First-principles data

Formula & Symmetry & Theory & Result \\
\hline
Ag2CuVO4 & I-4 & r2SCAN+rVV10 & density 6.10 g/cm³; energy above competing phases 89 meV/atom; cohesive energy 4.64 eV/atom; states at Fermi level 0.05 per eV per atom \\
CuZnSe2 & P3m1 & DFT (r2SCAN) & formation energy -0.5 eV/atom \\